## Ba1 Cr1 Cu1 Se3 (P21/m)
r2SCAN results
mean on site force constant (Ba): 67 N/m
mean on site force constant (Cu): 60 N/m
mean on site force constant (Cr): 134 N/m
mean on site force constant (Se): 105 N/m

## Ba2 Fe2 O13 Ti4 (C2/m)
r2SCAN+U results
volume: 12.8 Å³ per atom

## TaRuSb (F-43m)
r2SCAN results
specific heat at 300 K: 0.176 J/(g K)

## Ba2 O1 P2 Sr2 (I4/mmm)
r2SCAN+rVV10 results
mean on site force constant (Ba): 54 N/m
mean on site force constant (Sr): 102 N/m
mean on site force constant (P): 59 N/m
mean on site force constant (O): 107 N/m

## S2 Y1 (P21/c), at 600 K
r2SCAN results
cubic forces at classical thermal displacements percent of harmonic: 22
four phonon percent of heat carrying phonons scattering: 11
tunnelling percent of conductivity: 19

## As1 H1 O5 Sr1 Zn1 (P212121)
r2SCAN results
highest polar longitudinal frequency: 3514 cm-1

## Al2 Se1 Te3 Zn1 (P1), holes
r2SCAN+SOC results
Seebeck coefficient at 900 K (doping 1e+18 per cm³): 692 μV/K
Seebeck coefficient at 900 K (doping 1e+19 per cm³): 495 μV/K
Seebeck coefficient at 900 K (doping 1e+20 per cm³): 305 μV/K
Seebeck coefficient at 900 K (doping 1e+21 per cm³): 142 μV/K

## Ag1 Cu4 Zr1 (F-43m)
r2SCAN results
phonon energy below which half of the resistivity at 77 K lies: 15 meV